Calculated properties

r2SCAN+rVV10 run on Cr in place of Al at the 180° domain wall on (11-20) in wurtzite AlN, the armchair inversion boundary, charge 0, one defect per 107 Å² of wall finished: shortest Cr bond length at the most stable site at the domain wall = 1.94 Å, Bader charge of Cr at its most stable site at the domain wall = 1.59 e, magnetic moment of Cr (at its best place at the wall) = 2.61 μB, minimum Cr bond length in the lower-energy domain = 1.95 Å, Bader partial charge of the chromium atom in its preferred domain = 1.59 e, magnetic moment of Cr (in its preferred domain) = 2.60 μB